{"formula": "ReSTe", "sg": "F-43m, no. 216", "case": "(001) surface, 10.2 Å film", "xc": "PBE+rVV10L", "work function [eV]": 4.66}
{"formula": "ordered Ga0.5Al0.5N", "sg": "Pmn2_1, no. 31", "case": "(100) surface, 4.8 Å film", "xc": "HSE06@PBE", "CBM depth below vacuum [eV]": 3.59}
{"formula": "L12 NdPt3", "case": "(111) surface, 4.7 Å film", "xc": "LDA", "remark": "doubtful", "electronic density of states near the Fermi level (within about 0.2 eV) [states/eV per atom]": 4.004, "spin polarization near EF [%]": 78.12}
{"formula": "zinc nickel chromium selenide ZnNiCr4Se8", "sg": "F-43m, no. 216", "xc": "PBE", "remark": "doubtful", "atomic volume [Å^3/atom]": 20.4}
{"formula": "WMo", "sg": "Cmmm", "case": "(100) surface, 4.7 Å film", "xc": "PBEsol", "work function [eV]": 4.22}
{"formula": "Al2O3", "sg": "Pbcn", "case": "(100) surface, 7.1 Å film", "xc": "r²SCAN", "ionization energy [eV]": 6.39}
{"formula": "Al7P2As2Sb3", "sg": "Cm, no. 8", "case": "Se_As (site 1 of 2), 1 in 6", "xc": "PBEsol", "substitution energy E_sub [eV]": 0.20}
{"formula": "CdZnS2", "sg": "R3m", "case": "(11-20) surface, 5.9 Å film", "xc": "HSE06@PBE", "calculated VBM–CBM gap [eV]": 3.08}